DFT results

formula  case  functional  remark  Mo-O bond length (min) [Å]  longest Mo–O bond length [Å]  Mo-Cl bond distance [Å]  d(Mo–O_surf) [Å]  perpendicular height above the outermost heavy atom of the adsorbate-free substrate [Å]
hydroxylated wurtzite ZnO(10-10), with 3.0 terminal OH, 3.0 bridging OH and 3.0 H2O per nm² of surface  Mo atom (in ClMoO2; bonded to 2 O and Cl, and to O of the surface) of reacted MoO2Cl2 (split into ClHMoO3 (with OH from the slab, with no bond to the surface) and Cl (on Zn)), surface coverage 0.75 nm⁻²  r2SCAN+rVV10  other products may be lower  1.68  1.71  2.27  1.83  2.2